Simulation summary

Compound  Case  Functional  Remark  Result
single-layer Bi₂Se₃ on top of polar single-layer α-In₂Se₃  1×1 stacked on 1×1, lattice mismatch accommodated by straining the polar layer, polarized away from Bi₂Se₃ with its sixfold-coordinated side in contact  HSE06 on r²SCAN+rVV10 geometries  not checked against measurements  E_VBM relative to the top-surface vacuum level, at k = Γ + 0.19(K − Γ) -6.354 eV; fraction of the VBM probability density in layer 1 from the bottom 14 %; fraction of the VBM probability density in layer 2 from the bottom 86 %; CBM at Γ vs. vacuum (top surface) -5.471 eV; fraction of the CBM state localized on layer 1 from the bottom 91 %; fraction of the CBM state localized on layer 2 from the bottom 9 %
rhombohedral-stacked MoSe₂ bilayer in the AbA BcB configuration  εxx = εyy = -2%, atomic planes listed from the bottom, A/B/C for anions and a/b/c for cations  rev-vdW-DF2 with spin-orbit coupling  not checked against measurements  VBM at K relative to the vacuum level above -5.353 eV; fraction of the VBM probability density in layer 1 from the bottom 1 %; fraction of the VBM probability density in layer 2 from the bottom 99 %; CB edge position (0.55 of the way from the zone centre to K) vs. top vacuum level -4.224 eV; fraction of the CBM state localized on layer 1 from the bottom 57 %; fraction of the CBM state localized on layer 2 from the bottom 43 %
5-layer stack of MoS2 in AbA BcB CaC BcB AbA stacking  bottom-up stacking notation, uppercase anions  LDA  not checked against measurements  energy of the valence band top measured from the vacuum level above -5.299 eV; vacuum-aligned CBM (top-side vacuum reference) -4.501 eV
bilayer of PtSSe (S-Pt-Se from the bottom) on H-MoTe2 in AbA CbA stacking  stacking listed bottom to top, anions in uppercase, layers strained to a common in-plane lattice constant  LDA  not checked against measurements  energy of the valence band top measured from the vacuum level above -4.742 eV; vacuum-aligned CBM (top-side vacuum reference) -4.349 eV
Janus WSSe (S-W-Se from bottom to top) on monolayer WSe₂ with AbA CaC stacking  stacking listed bottom to top, anions in uppercase, layers strained to a common in-plane lattice constant  optB86b-vdW  not checked against measurements  energy of the valence band top measured from the vacuum level above -4.530 eV; vacuum-aligned CBM (top-side vacuum reference) -3.625 eV
two-dimensional α-type In₂Se₃ monolayer  biaxially strained by +1%, initialized in a polar state and then relaxed, six-coordinate metal layer above the four-coordinate one  PBEsol  not checked against measurements  energy of the valence band top measured from the vacuum level above -6.390 eV; vacuum-aligned CBM (top-side vacuum reference) -5.625 eV
5L WS₂ (AbA/CaC/AbA/CaC/AbA stacking)  bottom-up stacking notation, uppercase anions  rev-vdW-DF2  not checked against measurements  energy of the valence band top measured from the vacuum level above -5.386 eV; vacuum-aligned CBM (top-side vacuum reference) -4.302 eV
AbA/BcB/CaC/AcA-stacked 4-layer WSe₂  bottom-up stacking notation, uppercase anions  LDA  not checked against measurements  energy of the valence band top measured from the vacuum level above -5.112 eV; vacuum-aligned CBM (top-side vacuum reference) -4.113 eV
antiparallel bilayer of GaS on H-MoTe2 in AbA BaaB stacking  stacking listed bottom to top, anions in uppercase, layers strained to a common in-plane lattice constant  rev-vdW-DF2  not checked against measurements  energy of the valence band top measured from the vacuum level above -5.146 eV; vacuum-aligned CBM (top-side vacuum reference) -4.078 eV
Janus MoSSe monolayer (S-Mo-Se, Se facing up) on a single MoSe₂ layer in AbA CbC registry  stacking listed bottom to top, anions in uppercase, layers strained to a common in-plane lattice constant  LDA  not checked against measurements  energy of the valence band top measured from the vacuum level above -4.816 eV; vacuum-aligned CBM (top-side vacuum reference) -3.926 eV
4-layer stack of BN in Ab Ca Ac Cb stacking  bottom-up stacking notation, uppercase anions  rev-vdW-DF2 with spin-orbit coupling  not checked against measurements  E_VBM relative to the top-surface vacuum level, at k = Γ + 0.93(K − Γ) -5.922 eV; fraction of the VBM probability density in layer 1 from the bottom 5 %; fraction of the VBM probability density in layer 2 from the bottom 45 %; fraction of the VBM probability density in layer 3 from the bottom 45 %; fraction of the VBM probability density in layer 4 from the bottom 5 %; M-valley conduction band edge Ec relative to the vacuum level on the upper side -1.613 eV
parallel bilayer of Bi2Se3 on InSe in AbbA CaBcA stacking  stacking listed bottom to top, anions in uppercase, layers strained to a common in-plane lattice constant  rev-vdW-DF2  not checked against measurements  energy of the valence band top measured from the vacuum level above -5.772 eV; vacuum-aligned CBM (top-side vacuum reference) -5.108 eV